[rev-vdW-DF2] N2H4 on Mo(110) in the presence of preadsorbed EtCp (2.3 ligands/nm²), 1.75 nm² of surface per periodic cell: smallest bond length between N of the adsorbate and Mo of the surface = 2.32 Å, largest N-H bond length inside the adsorbate = 1.04 Å, N-N bond length of the adsorbed species = 1.45 Å